Calculated properties

DFT-r2SCAN run on FeGa3 (space group P42/mnm), Pb substituting for Ga (2-fold site), 4.17% Pb (remark: doubtful) finished: lattice constant a = 6.252 Å, lattice constant c = 6.506 Å, mean distance from the doped site to its 2 nearest neighbours = 2.482 Å, change in volume per atom = 2.344 %
DFT-r2SCAN run on Pt4PdAu (space group P4/mmm), (110) surface, 7.9 Å film finished: work function = 5.55 eV
DFT-HSE06 run on PtPd3Se8 (space group C2/m), neutral Pd vacancy (site 2 of 2), 36-atom cell, from the pure elements (remark: doubtful: it includes the strain energy of another functional's geometry) finished: formation energy = 2.05 eV
DFT-PBEsol run on hexagonal HfNSnZr (space group P-6m2, #187), neutral antisite Sn on the Zr sublattice, 32 atoms per supercell finished: density of states within about 0.4 eV of the Fermi level = 0.443 states/eV per atom
DFT-r2SCAN run on L12 Pt3In (space group Pm-3m), V substituting for In, 1 in 8 finished: substitution energy = -0.63 eV
DFT-PBEsol run on tetragonal GdGeSc (100) surface (space group I4/mmm, #139), 6.3 Å thick finished: density of states within about 0.2 eV of the Fermi level = 1.494 states/eV per atom, spin polarisation near the Fermi level = 0.73 %, largest spin moment on one atom = 7.249 μB
DFT-PBEsol run on SrCaBi6 (space group P4/mmm), In substituting for Bi (next to 8 Bi and 4 Sr), 1 in 24 (remark: doubtful) finished: substitution energy = 0.06 eV
revTPSS run on tetragonal B2CCaPt2 (space group I4/mmm, #139), neutral antisite C on the B sublattice, 30-atom simulation cell, with respect to the elemental phases (remark: doubtful: it includes the strain energy of another functional's geometry) finished: formation energy = 1.99 eV
optPBE-vdW run on orthorhombic Mo2Nb3W2 (space group Fmmm, #69) finished: density of states within about 0.4 eV of the Fermi level = 0.639 states/eV per atom
DFT-r2SCAN run on TaRu3 (space group P63/mmc), neutral Ta-on-Ru antisite, 24-atom cell finished: density of states within about 0.4 eV of the Fermi level = 0.956 states/eV per atom
DFT-r2SCAN run on tetragonal Al2NbPt3 (101) surface (space group P4/mmm, #123), 10.9 Å thick finished: density of states within about 0.2 eV of the Fermi level = 0.408 states/eV per atom
DFT (LDA) run on triclinic BaF12Rh2 (space group P-1, #2) finished: largest spin moment on one atom = 1.079 μB
DFT-r2SCAN run on GaGeSb (space group P-3m1), Si substituting for Ge, 1 in 8 finished: substitution energy = 0.19 eV
DFT-r2SCAN run on TiTaNb2N4 (space group P4mm), neutral N vacancy (next to 1 Nb, 1 Ta and 4 Ti), 32-atom cell finished: mean outward shift of the defect site's first shell of neighbours = 0.016 Å, largest shift of a host atom = 0.053 Å
DFT-r2SCAN run on tetragonal As2NiSrV (space group I-4m2, #119), neutral vacant vanadium site, 25-atom simulation cell, with respect to the elemental phases finished: formation energy = 1.23 eV
MS2 run on monoclinic Ca2IrO6Ru (space group C2/m, #12) (remark: doubtful: it includes the strain energy of another functional's geometry) finished: formation energy = -1.90 eV per atom
DFT-PBEsol run on tetragonal ditungsten boride (space group I4/mcm, #140), P substituting for B, 1/8 substitution finished: density of states within about 0.4 eV of the Fermi level = 0.560 states/eV per atom
DFT-r2SCAN run on orthorhombic AsMgPd2 (001) surface (space group Cmcm, #63), 7.2 Å thick finished: density of states within about 0.2 eV of the Fermi level = 0.554 states/eV per atom
DFT-HSE06 run on MnGa3 (space group Fmmm) finished: longitudinal speed of sound in a polycrystal = 3.907 km/s, transverse speed of sound in a polycrystal = 2.136 km/s, elastic Debye temperature = 277.1 K
HISS run on tetragonal ordered Mg0.2Hg0.4Zn0.4Se (100) surface (space group I-4m2, #119), 8.3 Å thick finished: calculated band gap = 2.30 eV
DFT-r2SCAN run on trigonal BiGeNaTe3 (space group P3m1, #156) finished: mean electron effective mass = 0.21 electron masses
HSE06+D3 run on rhombohedral CCl2Lu2 (space group R-3m, #166) finished: lattice constant a = 3.604 Å, lattice constant c = 27.64 Å, density = 6.934 g/cm³, mean distance to the nearest neighbour = 2.552 Å, mean spacing of the layers = 9.214 Å [measured: a = 3.602, c = 27.16 Å (3R)]
DFT (LDA) run on monoclinic rubidium tin trichloride (001) surface (space group P21/m, #11), 7.8 Å thick (remark: doubtful: it includes the strain energy of another functional's geometry) finished: surface energy = 0.11 J/m²
DFT-HSE06 run on Na3InP2O8 (space group C2/m), Ge substituting for P, 1 in 8 finished: lattice constant a = 8.749 Å, lattice constant b = 5.524 Å, lattice constant c = 7.045 Å, mean distance from the doped site to its 4 nearest neighbours = 1.746 Å, change in volume per atom = 1.576 %